DFT results

[LAK on r2SCAN geometries] low-density a-InGaZnO₄ (ρ = 5.24 g/cm³), O atom (bonded to 2 In and 2 Zn; 3.08 Å from the defect) at interstitial H (charge -1; as H on metal; nearest metals In at 1.8 Å, In at 2.9 Å, Zn at 3.3 Å, In at 3.4 Å and Zn at 3.5 Å) (remark: such values missed their lab check; a learned potential made the glass; usually not the lowest form at this charge): ¹⁷O quadrupolar coupling constant C_Q = 1.77 MHz